Calculated properties

When Pnma HfSi(001) on Fm-3m LiH(100) is calculated with r²SCAN+rVV10 with HSE06 band edges (remark: this method failed a lab check: a barrier's change between two metals on one substrate), the electron Schottky barrier is 1.41 eV and the hole Schottky barrier is 2.56 eV.
When a SnO(001) (P4/nmm)/BaWO4(001) (I4_1/a) junction is calculated with r²SCAN+rVV10, the interfacial work of separation is 0.407 J/m^2, the closest atomic contact across the interface is 3.18 Å and the interface dipole is 0.118 eV.
When Al on GaN is measured, the Schottky barrier for electrons is 0.8 eV (n-type, chemically cleaned, air-exposed, SXPS) and the Schottky barrier for holes is 2.5 eV (p-type, chemically cleaned, air-exposed, SXPS). When an Al(110) (Fm-3m) contact to GaN(110) (F-43m) is calculated with r²SCAN+rVV10 with HSE06 band edges (remark: this method failed a lab check: a barrier's change between two metals on one substrate), the electron Schottky barrier is 0.701 eV and the hole Schottky barrier is 2.30 eV.
We ran HSE06 with spin–orbit coupling on the In0.5Al0.1875Ga0.3125As/GaSb0.5As0.5 heterojunction on a (001) InP substrate and found that its band offset CBM(GaAs0.5Sb0.5) − CBM(In0.5Al0.1875Ga0.3125As) is 0.279 eV, its band offset VBM(In0.5Al0.1875Ga0.3125As) − VBM(GaAs0.5Sb0.5) is -0.468 eV, its calculated band gap Eg of In0.5Al0.1875Ga0.3125As is 0.931 eV and its calculated band gap Eg of GaSb0.5As0.5 is 0.741 eV.
We ran r²SCAN+rVV10 on a CaF2(111) (Fm-3m)/Sc2Si2O7(110) (C2/m) junction and found that its interfacial work of separation is 1.07 J/m^2, its closest atomic contact across the interface is 2.06 Å and its interface dipole is -0.768 eV.
We ran r²SCAN+rVV10 on a BaO(100) (Fm-3m)/Sb2S3(100) (Pnma) junction and found that its interfacial work of separation is 0.344 J/m^2, its closest atomic contact across the interface is 3.38 Å and its interface dipole is -0.963 eV.
We ran r²SCAN+rVV10 on a FePd(001) (P4/mmm)/SrTiO3(100) (Pm-3m) junction and found that its closest atomic contact across the interface is 1.93 Å and its interface dipole is -0.111 eV.
We ran r²SCAN+rVV10 on a NiGe(001) (Pnma)/CaS(100) (Fm-3m) junction (remark: this method failed a lab check: work of separation) and found that its interfacial work of separation is 0.679 J/m^2.
When a Hf(0001) (P6_3/mmc) contact to ZnS(110) (F-43m) is calculated with r²SCAN+rVV10 with HSE06 band edges (remark: this method failed a lab check: a barrier's change between two metals on one substrate), the electron Schottky barrier is 0.774 eV and the hole Schottky barrier is 2.63 eV.
We ran r²SCAN+rVV10 on Fm-3m LiI(110) on I-42d CuAlSe2(101) and found that its interfacial work of separation is 0.500 J/m^2, its closest atomic contact across the interface is 2.47 Å and its interface dipole is -1.13 eV.
We ran r²SCAN+rVV10 with HSE06 band edges on a LuS(100) (Fm-3m) contact to AlGaN2(100) (Pmc2_1) [wurtzite (11-20)] (remark: this method failed a lab check: a barrier's change between two metals on one substrate) and found that its electron Schottky barrier is 0.533 eV and its hole Schottky barrier is 3.86 eV.
When 4H-SiC covered by amorphous SrO is calculated with r2SCAN (remark: a learned potential made the glass), the dielectric film density is 4.12 g/cm³ and the ion-clamped dielectric constant of the insulator is 3.25.